First-principles data

| formula | space group | case | theory | remark | result |
|---|---|---|---|---|---|
| InF3(01-12) facet | - | ligand transfer F* + B(CH3)3 → CH3* + BF(CH3)2, which hands CH3 to a top In atom (originally bonded to 6 F), 1.17 nm^2 surface supercell | rev-vdW-DF2//r²SCAN+rVV10 | r2SCAN+rVV10 missed its lab check on barriers | activation barrier (from the adsorbed state) 0.05 eV; transition-state energy (relative to the separated reactants) -0.29 eV; reverse barrier (from the adsorbed products) 0.52 eV |
| bare anatase-phase TiO2 (101) substrate | - | N atom (bonded to 2 C and Si, and to Ti of the surface; one of 2 alike) of intact adsorbed SiMe2(NMe2)2, coverage = 0.86/nm2 | PBEsol ΔSCF on r²SCAN+rVV10 geometries | not checked against measurements | core-level N 1s binding-energy shift (relative to N bonded to 2 C and Si in gaseous SiMe2(NMe2)2) 0.90 eV |
| amorphous InZnO_x (In/Zn = 5/1) | - | O atom (bonded to 4 In; 2.85 Å from the defect) at an O vacancy with one H 3.4 Å away (charge -1; as H on metal; the missing O was bonded to 3 In and 1 Zn; the metals nearest to the vacant site are In at 1.7 Å, In at 2.0 Å, In at 2.4 Å, In at 2.5 Å and Zn at 3.7 Å) | LAK on r²SCAN geometries | such values missed their lab check; a learned potential made the glass; the structure isn't a minimum in HSE06; it may ionize in a larger cell; metals trap two of the electrons, and in HSE06 such forms are almost never as stable as charge +1 | quadrupole coupling C_Q of ¹⁷O -3.92 MHz |
| rock salt Zn0.67Mg0.33O with Sr on 4.17% of the cation sites | - | stress-free, one quasi-random Zn30Mg16Sr2O48 cell | r²SCAN+rVV10 | - | effective coordination number of O 5.8; mean bond length of O 2.131 Å |
| gaseous GeHBr2 | - | name: dibromogermyl radical | G0W0@ωB97X-D3(BJ)//ωB97X-D3(BJ) | not checked against measurements | binding energy of occupied level 1 (counted from the highest, with levels of like energy grouped) 9.1 eV; binding energy of occupied level 2 (counted from the highest, with levels of like energy grouped) 10.9 eV; binding energy of occupied level 3 (counted from the highest, with levels of like energy grouped) 11.2 eV; binding energy of occupied level 4 (counted from the highest, with levels of like energy grouped) 11.6 eV; binding energy of occupied level 5 (counted from the highest, with levels of like energy grouped) 12.0 eV; binding energy of occupied level 6 (counted from the highest, with levels of like energy grouped) 12.7 eV |
| amorphous In-Ga-Zn oxide (In:Ga:Zn = 1:3:2) | - | O atom (bonded to 1 In, 1 Ga and 1 Zn; 2.81 Å from the defect) at an O vacancy (charge 0; the missing O was bonded to 2 In and 2 Zn; nearest metals Zn at 1.4 Å, In at 1.8 Å, Zn at 2.3 Å, In at 3.1 Å and Zn at 3.2 Å) | r2SCAN | such values missed their lab check; a learned potential made the glass; the sign means little, as η is near 1 | quadrupole coupling C_Q of ¹⁷O 4.82 MHz; field-gradient asymmetry η 0.95 |
| amorphous GaZnO_x (Ga/Zn = 1/5) | - | Zn atom (bonded to 4 O; 3.98 Å from the defect) at an O vacancy (charge 0; the missing O was bonded to 5 Zn; nearest metals Zn at 1.9 Å, Zn at 2.0 Å, Zn at 2.1 Å, Zn at 2.4 Å and Zn at 2.6 Å) | LAK on r²SCAN geometries | such values missed their lab check; a learned potential made the glass; the sign means little, as η is near 1 | quadrupole coupling C_Q of ⁶⁷Zn 24.6 MHz |
| amorphous In-Ga-Zn oxide (In:Ga:Zn = 2:3:1) | - | Ga atom (with a share of the trapped electrons; neighbours O at 1.83, 1.91 and 1.94 Å; nearest metal Ga at 2.43 Å; 2.36 Å from the defect) at an O vacancy holding one H (charge -1; as H on metal; the missing O was bonded to 2 In and 1 Ga; nearest metals In at 1.6 Å, Ga at 2.4 Å, In at 2.4 Å, Ga at 2.8 Å and Zn at 3.1 Å) | r2SCAN | not checked against measurements; a learned potential made the glass; metals trap two of the electrons, and in HSE06 such forms are almost never as stable as charge +1; without the cell's charged background, about 0.2 eV higher per unit of positive charge; with the core hole its sign may differ | initial-state Ga 1s binding-energy shift (relative to its element's mean in the defect-free film) 0.03 eV; initial-state Ga 1s binding-energy shift (relative to the same atom without the defect) 0.16 eV |
| 4H-carborundum | P6_3mc | Cl-for-C substitution adjacent to a vanadium-for-Si substitution, 4H polytype, charge -1, spin 3/2, on the hexagonal site of C and the hexagonal site of Si, about Cs symmetry, nucleus: C with 4 Si at 1.87 to 1.90 Å, 3.3 Å from the atom with the most spin, mean of 2 alike | DD-PBE0 on HSE06 geometries | - | isotropic ¹³C hyperfine coupling a 5.58 MHz; axial ¹³C hyperfine coupling b (A∥ = a + 2b) 1.07 MHz; net spin on the atom (in its Voronoi cell) 0.028 electrons |
| (V_O + 2H) defect near the interface of SiO2 with the GaN(1-100) substrate | - | 0.7 angstroms inside the SiO2 (amorphous) from interface 1 | HSE06 | one site in one model; this method missed its lab check | isotropic Ga-69 hyperfine coupling of the atom with the most spin (charge state +1) 1792.9 MHz |
| GaEt3 adsorbed on bare Ni(111) | - | coverage 1.20 per nm², intact | r²SCAN+rVV10 | at best metastable, as a reacted form is lower in r2SCAN+rVV10 | deformation energy of the surface 0.21 eV; deformation energy of the adsorbate 1.03 eV; interaction energy of the deformed adsorbate and surface -2.95 eV; nonlocal dispersion term of the adsorption energy -0.82 eV |
| reactant complex of the gas-phase reaction Hf(CH3O)(MeCp)2(CH3) + B(OH)(OSiH3)2 → Hf(OB(OSiH3)2)(CH3O)(MeCp)2 + CH4 | - | singlet; second reactant: a molecular model of boron's hydroxyl; surface modeled: silica | PW6B95-D3(BJ)//ωB97X-D3(BJ) | not checked against measurements | enthalpy at 298 K relative to the separated reactants -72.8 kJ/mol |
| the aqueous cleavage of the Si-O bond of SiF3-OSi(OH)3 (a cluster model of SiO2) by HF | - | 6 further explicit waters, etchant at 1 mol/L, associative path | r²SCAN-D4/SMD//B3LYP-D4 | this method missed its lab check | Gibbs energy of the reactant complex relative to the separated reactants (25 °C) 4.7 kJ/mol; Gibbs energy of the first transition state relative to the separated reactants (Si-F forms and H transfer, 25 °C) 14.5 kJ/mol; Gibbs energy of the first intermediate relative to the separated reactants (adduct, 25 °C) -23.8 kJ/mol; Gibbs energy of the second transition state relative to the separated reactants (Si-O forms, 25 °C) -0.6 kJ/mol; Gibbs energy of the second intermediate relative to the separated reactants (adduct, 25 °C) -17.4 kJ/mol; Gibbs energy of the third transition state relative to the separated reactants (H transfer, 25 °C) -16.7 kJ/mol |
| Al(CH3CH(CH2)CH3)3Cl → Al(CH3CH(CH2)CH3)3 + Cl (all species adsorbed, Ni2Al3(10-11), Al termination) | - | - | rev-vdW-DF2 | this method puts whole depositions too far uphill | reaction energy (each species adsorbed separately) -0.19 eV |
| ZnSe (zinc(II) selenide) | - | Ga-for-Zn substitution (GaZn), [defect] = 1×10²⁰ cm⁻³, q = +1, ignoring scattering from mobile carriers | PBEsol (partly with r²SCAN force constants) + T-matrix and Boltzmann transport | the same calculation in r2SCAN missed its lab check on dopants that give free carriers; the defect's scattering is probably a little low | mean phonon-defect scattering rate from the force-constant change alone (0.5 THz) 0.0087 ns⁻¹; mean phonon-defect scattering rate from the force-constant change alone (1 THz) 0.13 ns⁻¹; mean phonon-defect scattering rate from the force-constant change alone (1.5 THz) 2.0 ns⁻¹; mean phonon-defect scattering rate from the force-constant change alone (2 THz) 20 ns⁻¹; mean phonon-defect scattering rate from the force-constant change alone (3 THz) 25 ns⁻¹ |
| clean β-Ga2O3(010) slab | - | surface Ga atom (bonded to 3 O, and to Cl of the adsorbate; level with the adsorbate-free surface's top heavy atom) beside reacted BCl3 (split into BCl2 (on Ga and O) and Cl (on Ga)), coverage = 0.73/nm2 | r²SCAN+rVV10 | the surface is metastable, as it has a lower form; other products may be lower | shortest bond length Ga-O 1.81 Å; longest bond length Ga-O 1.94 Å; bond length Ga-Cl (to the adsorbate) 2.26 Å |
| monoclinic hafnium dioxide | P2_1/c | N-for-O substitution (NO), 3-coordinated O site, defect charge +4, 1 unpaired electron, N off-centre in a vacancy–interstitial-like configuration, phonon scattering by free carriers omitted, defect density 1×10²⁰ cm⁻³ | PBEsol (partly with r²SCAN force constants) + T-matrix and Boltzmann transport | the same calculation in r2SCAN missed its lab check on dopants that give free carriers; the defect's scattering is probably a little low; leaves out scattering by the defect's spin or reorientation; the host's anharmonic force constants fit less well than usual | mean phonon-defect scattering rate from the force-constant change alone (1.5 THz) 11 ns⁻¹; mean phonon-defect scattering rate from the force-constant change alone (2 THz) 36 ns⁻¹; mean phonon-defect scattering rate from the force-constant change alone (3 THz) 100 ns⁻¹; mean phonon-defect scattering rate from the force-constant change alone (4 THz) 130 ns⁻¹; mean phonon-defect scattering rate from the force-constant change alone (6 THz) 160 ns⁻¹; mean phonon-defect scattering rate from the force-constant change alone (8 THz) 170 ns⁻¹ |
| amorphous multicomponent oxide with In, Ga and Zn cations in a mole ratio of 3:1:1 | - | In atom (bonded to 5 O and 1 H; to 5 O without the defect; 2.44 Å from the defect) at an O vacancy with one H 2.7 Å away (charge -1; as H on metal; the missing O was bonded to 4 In; the metals nearest to the vacant site are In at 1.9 Å, In at 2.3 Å, In at 2.6 Å, In at 2.7 Å and In at 2.8 Å) | r2SCAN | such values missed their lab check, which had only other elements; a learned potential made the glass; it may ionize in a larger cell; metals trap two of the electrons, and in HSE06 such forms are almost never as stable as charge +1 | quadrupole coupling C_Q of ¹¹⁵In -181 MHz; field-gradient asymmetry η 0.63 |
| cubic zinc(II) sulfide | - | Sc-for-Zn substitution (ScZn), most stable geometry for each charge state | HSE06 | not checked against measurements | change in formation energy at a hydrostatic volume change of -1.5% (charge 0) 85 meV; change in formation energy at a hydrostatic volume change of +1.5% (charge 0) -82 meV; change in formation energy at -2% biaxial strain in the (001) plane in the most favourable orientation (charge 0) 48 meV; change in formation energy at +2% biaxial strain in the (001) plane in the most favourable orientation (charge 0) -126 meV; change in formation energy at -1% strain under uniaxial stress along [110] in the most favourable orientation (charge 0) 13 meV; change in formation energy at +1% strain under uniaxial stress along [110] in the most favourable orientation (charge 0) -30 meV |
| decomposition of surface-bound MoO2I2 to surface-bound MoO2I and I on Mo(110) with 7.1 coadsorbed CH3 per nm² | - | cell cross-section 1.12 nm^2 | rev-vdW-DF2 | the barrier may be too high, as the path starts above the reactants' lowest state; the saddle has no imaginary mode on a rigid slab; DFT didn't follow the whole path | Mo-I distance in the transition state (breaking bond) 3.05 Å; net Bader charge on the adsorbate in the transition state -1.90 e; zero-point correction to the forward barrier 0.00 eV |
| amorphous InGaO_x (In/Ga = 1/5) | - | O atom (neighbours Ga at 1.83 Å (which has 4 O), Ga at 1.89 Å (4 O), In at 2.18 Å (4 O); 3.29 Å from the defect) at interstitial H (charge -1; as H on metal; nearest metals In at 1.8 Å, Ga at 2.5 Å, Ga at 2.7 Å, Ga at 2.9 Å and Ga at 3.0 Å) | LAK ΔSCF on r²SCAN geometries | not checked against measurements; a learned potential made the glass; usually not the lowest form at this charge; without the cell's charged background, about 0.2 eV higher per unit of positive charge | core-level O 1s binding-energy shift (relative to its element's mean in the defect-free film) -0.20 eV |
| AlN(10-10) terminated by one F per surface Al atom and one H per surface N atom | - | recoil ejection of AlF from the surface, center-of-mass impulse on AlF along the outward normal, with its Al atom 1.56 Å below the highest atom and 3 Al-N bonds to the substrate, cell area 0.93 nm², T = 0 K | r²SCAN molecular dynamics | not checked against measurements | outward kinetic energy left to the AlF once it has escaped (estimated after a recoil of 14.74 eV) 0.50 eV; outward kinetic energy left to the AlF once it has escaped (estimated after a recoil of 16.61 eV) 3.27 eV |
| a Si dangling bond (backed by two Si and one O) near the interface of SiO2 on Si(001) | - | 1.2 Å into the Si from interface 1, total charge 0, reaction: Si• + HF → Si-F + H | HSE06 | one path at one site in one model; not checked against measurements | reaction energy from separated reactants to separated products -0.25 eV |
| amorphous InZnO_x (In/Zn = 2/1) | - | In atom (bonded to 5 O; 3.67 Å from the defect) at interstitial H (charge +1; as a hydroxyl; nearest metals Zn at 2.4 Å, In at 2.6 Å, In at 2.8 Å, In at 2.9 Å and In at 3.0 Å) | HSE06 on r²SCAN geometries | such values missed their lab check, which had only other elements; a learned potential made the glass; the structure isn't a minimum in HSE06 | quadrupole coupling C_Q of ¹¹⁵In -100 MHz |